First-principles data

We ran DFT (PBEsol) on InAl2BSb4 (R3m) and found that its stiffness matrix element C33 is 118.8 GPa, its stiffness matrix element C44 is 25.28 GPa, its polycrystalline Poisson's ratio ν (Hill average) is 0.290, its Vickers hardness (empirical model) is 4.087 GPa, its longitudinal wave speed c_L in a polycrystal is 4.273 km/s and its polycrystalline shear wave velocity is 2.324 km/s.

When Zr2Co2Sn intermetallic (Cmmm) is calculated with DFT (r2SCAN), the bulk modulus B is 130 GPa.

We ran DFT (PBEsol) on YTaO4 (yttrium tantalate) (I41/amd) (remark: doubtful) and found that its hole effective mass (harmonic mean over directions) is 5.212 m_0.

When ScZrRuRh intermetallic (P4mm) is calculated with DFT (PBEsol), the ΔE_f is -0.8 eV/atom.

When LiO (C2/m) (-3.6% uniaxial strain along [010]) is calculated with PET-OMat-S+D3(BJ) (machine-learned potential), the strain energy E_s is 3.549 meV atom⁻¹ and the longitudinal stress in uniaxial tension (+) or compression (−) is -3.341 GPa.

We ran DFT (r2SCAN) on Al3N2Sb (P3m1) (remark: without LO-TO splitting) and found that its highest phonon wavenumber at q = 0 (without LO–TO splitting) is 807 cm^-1.

We ran PET-OMAD-S (machine-learned potential) on CsKH4N2 (Pm) and found that its ΔE_f is -0.4 eV/atom.

When MoNi3 (P63/mmc) is calculated with optB86b-vdW (remark: doubtful: it includes the strain energy of another functional's geometry), the ΔE_f is -0.1 eV/atom.

When CaLaZn2As2 (P-3m1) is calculated with PET-OMat-S (machine-learned potential), the ΔE_f is -0.8 eV/atom.

We ran DFT (r2SCAN) on Sn2Mg2P3As (C2) ((001) biaxial strain, ε = +2.25%) and found that its mean atomic volume is 26 Å³ per atom.

We ran HSEsol+SOC on BaCu2Sn2 intermetallic (C2/m) and found that its calculated band gap is 0.0 eV.

We ran DFT (r2SCAN) on Li2Cu intermetallic (P4/mmm) and found that its mean atomic volume is 14 Å³ per atom.

When Ge4S7Te (Pm) (on the lattice of Hf4S7Te) is calculated with HSE06+D3(BJ), the calculated band gap is 0.0 eV.

When ordered InAs0.8Sb0.2 (R3m) is calculated with DFT (PBEsol), the Hill shear modulus is 23.86 GPa, the Young's modulus (Voigt–Reuss–Hill average) is 62.13 GPa, the stiffness matrix element C11 is 88.12 GPa, the stiffness matrix element C12 is 37.19 GPa, the stiffness matrix element C13 is 30.90 GPa and the stiffness matrix element C33 is 95.98 GPa.

When CdCa2SeO6 (R-3) is calculated with B1WC, the mean atomic volume is 12 Å³ per atom.

Experiment gives YPO4 (I41/amd) a = 6.89, c = 6.04 Å (xenotime) and a density of 4.31 g/cm³. When xenotime yttrium orthophosphate is calculated with DFT (r2SCAN), the lattice constant a is 6.891 angstrom, the c is 6.029 angstrom, the theoretical density is 4.265 g/cm³, the mean distance to the closest neighbouring atom is 1.667 angstrom and the mean bond length at the P site for 4-fold coordination is 1.538 angstrom.

We ran DFT (PBEsol) on IrRuCu2Al4 intermetallic (P3m1) and found that its ΔE_f is -0.4 eV/atom.

We ran BEEF-vdW on Pt2Hf2S2Te5Se (Cm) and found that its mean atomic volume is 27 Å³ per atom.

When NaAlGeO4 (I-4) is calculated with DFT (r2SCAN) (remark: doubtful), the hole effective mass (harmonic mean over directions) is 3.196 m_0.

We ran r2SCANh on SnGe2N4 (Imma) and found that its calculated band gap is 1.9 eV.

We ran r2SCAN+rVV10 on V2ZrS2Se4 (C2/m) and found that its ⟨d_NN⟩ (V site, 6-fold coordination) is 2.462 angstrom.

We ran SCAN0 on Mg2CdZnO4 (P-4m2) (at 8 GPa) and found that its calculated smallest direct gap is 4.014 eV.

When LaHfIr2 (P4/mmm) is calculated with vdW-DF-cx, the electronic density of states near the Fermi level (within about 0.2 eV) is 0.813 states/eV per atom and the mean carrier speed at the Fermi energy is 3.414 10⁵ m/s.

We ran HISS on LiScBaSSe2 (Cmcm) ((100) biaxial strain, ε = -1%) and found that its calculated band gap is 2.4 eV.